DFT results

hybrid DFT (HSE06) gives an O vacancy with added N near the interface of amorphous Al2O3 on amorphous InGa3Zn2O8 (1.2 Å into the amorphous Al2O3 from interface 1) (remark: one site in one model; the glass itself may hold the carrier; this method missed its lab check) a (+1/0) charge transition level above the VBM of amorphous InGa3Zn2O8 of 1.95 eV and a (0/-1) charge transition level above the VBM of amorphous InGa3Zn2O8 of 1.99 eV.
DFT (r2SCAN) predicts that oxygen-vacancy–hydrogen complex near the interface of an amorphous HfO2 film on amorphous InGa3Zn2O8 (z = 0.1 Å into amorphous HfO2, with z = 0 at interface 2) (remark: one site in one model; one charge is only metastable; the glass itself may hold the carrier; the passivant doesn't stay bonded at the defect; a nearby site is lower; a lower state of another sort isn't counted; the same calculation in HSE06 missed its lab check) has a (+3/+1) charge transition level above the VBM of amorphous InGa3Zn2O8 of 2.07 eV.